DFT results

## phosphorus-containing Σ = 3 (112)[1-10] symmetrical tilt boundary in face-centred cubic Cu, taking the place of copper atoms, 1.6 solute atoms per square nanometre
LAK + Landauer transport results
remark: the same calculation in r2SCAN missed its lab check on pure metals' clean boundaries; may not be converged
solute-induced increase in specific grain boundary resistance: 0.176 fΩ m²
AR: 0.285 fΩ m²
average reflection probability R: 24.3 %
G/A (Landauer): 0.8517 ×10¹⁵ S/m²

## O atom in an interstitial site of the asymmetric 86° (8 -9 1 5)/(4 -3 -1 -15) GB in hcp Ru, 143 sites prescreened with a machine-learned potential, this one at rank 89 from the most stable, 0.97 solute atoms per square nanometre
LAK + Landauer transport results
remark: the same calculation in r2SCAN missed its lab check on pure metals' clean boundaries; may depend on the cell's size
solute-induced increase in specific grain boundary resistance: 0.063 fΩ m²
AR: 0.885 fΩ m²
mean electron reflection probability for incidence from the (8 -9 1 5) grain: 56.4 %
mean electron reflection probability for incidence from the (4 -3 -1 -15) grain: 62.1 %
G/A (Landauer): 0.6698 ×10¹⁵ S/m²

## C solute at an interstitial site of the Σ27 (1 -4 1)/(-11 -4 5) asymmetric boundary in fcc Rh, 35.4°, 129 sites prescreened with a machine-learned potential, this one at rank 1 from the most stable, 1.09 solute atoms per square nanometre
PBEsol + Landauer transport results
remark: the same calculation in r2SCAN missed its lab check on pure metals' clean boundaries
solute-induced increase in specific grain boundary resistance: 0.024 fΩ m²
AR: 0.480 fΩ m²
mean electron reflection probability for incidence from the (1 -4 1) grain: 53.1 %
mean electron reflection probability for incidence from the (-11 -4 5) grain: 52.7 %
G/A (Landauer): 1.101 ×10¹⁵ S/m²

## Si substituting for Co at the asymmetric 61.9° grain boundary (1 -5 5)/(-7 -1 1) (Σ17) in fluorite CoSi2, antisites at 7.93 at./nm² in the lowest-energy distribution found
PBEsol + Landauer transport results
remark: the same calculation in r2SCAN missed its lab check on pure metals' clean boundaries; includes any change in the boundary's own structure; a lower structure may exist; may depend on the cell's size; may not be converged
solute-induced increase in specific grain boundary resistance: -0.2 fΩ m²

## B-decorated Σ13(510)/[001] STGB in bcc-Mo, interstitial, 1.32 solute atoms/nm²
LAK + Landauer transport results
remark: the same calculation in r2SCAN missed its lab check on pure metals' clean boundaries; may not be converged
solute-induced increase in specific grain boundary resistance: -0.062 fΩ m²
AR: 0.563 fΩ m²
average reflection probability R: 40.2 %
G/A (Landauer): 0.7137 ×10¹⁵ S/m²

## Cu at the Σ7 (321) symmetric tilt boundary with a [-111] tilt axis in fcc aluminum, taking the place of aluminum atoms, 0.84 solute atoms per square nanometre
LAK + Landauer transport results
remark: the same calculation in r2SCAN missed its lab check on pure metals' clean boundaries; may not be converged
solute-induced increase in specific grain boundary resistance: 0.009 fΩ m²
AR: 0.398 fΩ m²
average reflection probability R: 35.3 %
G/A (Landauer): 0.8867 ×10¹⁵ S/m²

## Ir substituting for Al at the asymmetric 52.2° grain boundary (3 -4 0)/(2 -11 10) (Σ75) in CsCl-type IrAl, lowest arrangement found, 1.49 antisite atoms per nm²
PBEsol + Landauer transport results
remark: the same calculation in r2SCAN missed its lab check on pure metals' clean boundaries; includes any change in the boundary's own structure; a lower structure may exist; may not be converged
solute-induced increase in specific grain boundary resistance: -0.88 fΩ m²

## (131) twin boundary containing interstitial O atoms in TiSi2 (Strukturbericht C54), solute density 2.74 per nm², axis labels chosen so that a < b < c
PBEsol + Landauer transport results
remark: the same calculation in r2SCAN missed its lab check on pure metals' clean boundaries; may not be converged
solute-induced increase in specific grain boundary resistance: -0.13 fΩ m²
AR: 1.79 fΩ m²
average reflection probability R: 52.7 %
G/A (Landauer): 0.2945 ×10¹⁵ S/m²

## NiSi (MnP-type) (111) twin GB with H interstitials, 0.88 solutes per nm² of boundary
r2SCAN + Landauer transport results
remark: this method missed its lab check on pure metals' clean boundaries; may not be converged
solute-induced increase in specific grain boundary resistance: 0.030 fΩ m²
AR: 1.58 fΩ m²
average reflection probability R: 49.2 %
G/A (Landauer): 0.3111 ×10¹⁵ S/m²

## Cl impurity at the fcc Ir Σ9 (221)[1-10] symmetric tilt GB, taking the place of iridium atoms, 1.13 solute atoms per square nanometre
LAK + Landauer transport results
remark: the same calculation in r2SCAN missed its lab check on pure metals' clean boundaries; may not be converged
solute-induced increase in specific grain boundary resistance: 0.049 fΩ m²
AR: 0.723 fΩ m²
average reflection probability R: 58.2 %
G/A (Landauer): 0.8049 ×10¹⁵ S/m²

## Si substituting for Ru at the Σ7 (321)[-111] symmetric tilt grain boundary in CsCl-type RuAl, 3.0 solute atoms per nm²
LAK + Landauer transport results
remark: the same calculation in r2SCAN missed its lab check on pure metals' clean boundaries; the solute changed the boundary's structure; may not be converged
solute-induced increase in specific grain boundary resistance: 0.69 fΩ m²
AR: 1.87 fΩ m²
average reflection probability R: 71.9 %
G/A (Landauer): 0.3839 ×10¹⁵ S/m²

## S substituting for Sc at the Σ11 (113)[1-10] symmetric tilt grain boundary in L12 Al3Sc, 1.81 solutes per nm² of boundary
r2SCAN + Landauer transport results
remark: this method missed its lab check on pure metals' clean boundaries; may not be converged
solute-induced increase in specific grain boundary resistance: 0.21 fΩ m²
AR: 1.94 fΩ m²
average reflection probability R: 52.7 %
G/A (Landauer): 0.2711 ×10¹⁵ S/m²